Within PBEsol on rescaled r2SCAN geometries, He bound to the O vacancy in RuO₂ (space group P4₂/mnm, no. 136) (He next to 3 Ru and 1 O) (remark: not checked against measurements; run without spin, though r2SCAN would give the crystal moments; it has a very soft mode at the vacancy, so its vibrations are rough) is found to have an energy released when the vacancy captures an interstitial He atom (positive if exothermic, with r²SCAN zero-point correction) of 1.21 eV. Within r2SCAN+rVV10 on rescaled r2SCAN geometries, He bound to the Al vacancy in IrAl (space group Pm3̄m, no. 221) (He next to 8 Ir and 6 Al) (remark: not checked against measurements; the real crystal is probably full of vacancies, unlike this ideal one) is found to have an interstitial He–vacancy binding energy without zero-point correction (positive = attractive) of 4.33 eV and an energy released when the vacancy captures an interstitial He atom (positive if exothermic, with r²SCAN zero-point correction) of 4.37 eV. He bound to the Ti vacancy in TiSi (space group Pnma, no. 62) (He next to 7 Si and 6 Ti) was studied in RPBE on rescaled r2SCAN geometries (remark: not checked against measurements), where its interstitial He–vacancy binding energy without zero-point correction (positive = attractive) equals 2.79 eV and its energy released when the vacancy captures an interstitial He atom (positive if exothermic, with r²SCAN zero-point correction) equals 2.79 eV.